Simulation summary

a-Si3N4 surface bearing 4.3 NH2 groups and 4.3 NH groups per nm², tricarbonyl(1,3-cyclohexadiene)ruthenium adsorbed on a full inhibitor layer of acetylacetone (enol) (bound by Hacac + NH2* → C5H7O2* + NH3; 3.4 per nm²), 1.16 nm² periodic slab model
functional: rev-vdW-DF2//r2SCAN+rVV10
remark: not checked against measurements; one patch of a glass that a learned potential made; the slab has a lower form
molecular adsorption energy (negative if bound): -0.55 eV

clean TiN(100) surface, MoCl5 adsorbed on a full inhibitor layer of acetic acid (bound by AcOH → C2H3O2* + ½ H2; 5.6 per nm²), less one molecule per cell,, 1.78 nm² periodic slab model
functional: rev-vdW-DF2//r2SCAN+rVV10
remark: not checked against measurements
molecular adsorption energy (negative if bound): -2.80 eV